KZn2BO3Cl2 [R32], Se_Cl, substituted fraction x = 1/8
functional: MACE-MPA-0 (machine-learned potential)
substitution energy: 2.90 eV

Zr2CN [R-3m], B_C, substituted fraction x = 1/8
functional: PET-OMat-S (machine-learned potential)
substitution energy: 1.02 eV

ordered CdSe0.5Te0.5 [P3m1], S_Se (site 3 of 3), substituted fraction x = 1/9
functional: r²SCAN
substitution energy: 0.04 eV

body-centered cubic Li, Ag_Li, substituted fraction x = 1/54
functional: r²SCAN
substitution energy: -0.37 eV

Sn3Si5 [Amm2], Ga substituting for Sn (site 2 of 3), 1 in 12
functional: GGA-PBE
remark: doubtful: it includes the strain energy of another functional's geometry
substitution energy: -0.53 eV

TiTa3C3 [R3m], Sc_Ta (site 1 of 3), substituted fraction x = 1/12
functional: r²SCAN
substitution energy: -0.36 eV

NiCu2 [Fm-3m], Mn_Ni, substituted fraction x = 1/8
functional: DFT-LDA
substitution energy: 0.89 eV

Th3B2C3 [P2/m], S substituting for B, 1 in 8
functional: MACE-MPA-0 (machine-learned potential)
substitution energy: -0.63 eV

Mg3SSeTe [Imm2], As_S, substituted fraction x = 1/5
functional: revTPSS
remark: doubtful: it includes the strain energy of another functional's geometry
substitution energy: 2.94 eV

SnPt3S2Se6 [P3m1], Sb_Se (site 6 of 6), substituted fraction x = 1/24
functional: r²SCAN+D3(BJ)
substitution energy: 0.36 eV

Ti3Pd5 [P4/mmm], Sc substituting for Ti (next to 10 Pd and 4 Ti), 1 in 12
functional: GGA-PBEsol
substitution energy: -0.37 eV

LiSrSb [Pnma], Te_Sb, substituted fraction x = 1/8
functional: DFT-LDA
substitution energy: -0.21 eV

ordered Cu2Sb0.25As0.75 [Amm2], Sn_As (site 1 of 2), substituted fraction x = 1/6
functional: GGA-PBE
substitution energy: 0.04 eV

ordered Hf0.2Zr0.8O2 [I4/m], Nb_Hf, substituted fraction x = 1/4
functional: GGA-PBE
remark: doubtful
substitution energy: 3.40 eV

Ga3Al3P2As4 [P3m1], Sn substituting for Ga (site 1 of 3), 1 in 9
functional: MACE-MPA-0 (machine-learned potential)
substitution energy: 0.81 eV

MgCdZn4O6 [P1], Mn_Zn (site 4 of 4), substituted fraction x = 1/8
functional: r²SCAN
substitution energy: -0.51 eV

GeSi5 [C2/m], As_Si (site 2 of 5), substituted fraction x = 1/30
functional: PET-OMAD-S (machine-learned potential)
substitution energy: 0.29 eV

Cu2HgBr4 [I-42m], Bi_Hg, substituted fraction x = 1/5
functional: r²SCAN+D4
remark: doubtful: it includes the strain energy of another functional's geometry
substitution energy: 0.96 eV

Ga3AlAs3Sb [Amm2], Hg_Al, substituted fraction x = 1/4
functional: PET-MAD-S 1.6 (machine-learned potential)
substitution energy: 1.34 eV

NaFeAs [P4/nmm], Cd_Na, substituted fraction x = 1/8
functional: GGA-PBE
substitution energy: 0.86 eV

delafossite CuInO2, Hg_In, substituted fraction x = 1/7
functional: r²SCAN
substitution energy: 3.92 eV

CdZnSe2 [R3m], In substituting for Zn, 1 in 7
functional: PET-OMAD-S (machine-learned potential)
substitution energy: 0.58 eV

Sc2In2GaN5 [R3m], S_N (next to 3 In and 3 Sc), substituted fraction x = 1/20
functional: GGA-PBEsol
substitution energy: 1.53 eV

Ba3HfTi2O9 [Pmm2], Sr_Ba (site 1 of 2), substituted fraction x = 1/6
functional: GGA-PBE
substitution energy: -0.01 eV

marcasite-type RuSb2 [Pnnm], Pb_Sb, substituted fraction x = 1/16
functional: GGA-PBEsol
substitution energy: 1.17 eV

ordered Sc0.5In0.5N [R-3m], Ge_N, +1.2% biaxial strain in the (0001) plane (cubic {111}), 1 in 14 substituted
functional: GGA-PBE
remark: doubtful: it includes the strain energy of another functional's geometry
substitution energy: 5.61 eV

C [R-3m], Ga_C, +0.5% (111) epitaxial strain, dopant fraction 1/32
functional: GGA-PBEsol
substitution energy: 7.70 eV

TiMoTe4 [P-6m2], Bi_Te (next to 3 Ti), substituted fraction x = 1/16
functional: rev-vdW-DF2
substitution energy: 1.16 eV

TiSiC2 [P3m1], P_C (site 2 of 6), substituted fraction x = 1/24
functional: r²SCAN
substitution energy: 1.44 eV

BaHfAl4 [F-43m], Ta_Hf, substituted fraction x = 1/4
functional: WC
remark: doubtful: it includes the strain energy of another functional's geometry
substitution energy: 1.38 eV

NiFeSb [R3m], Co_Ni, substituted fraction x = 1/8
functional: r²SCAN
substitution energy: 0.18 eV

TiTaSi4 [C2], Ge_Si (site 1 of 4), substituted fraction x = 1/20
functional: GGA-PBEsol
substitution energy: 0.46 eV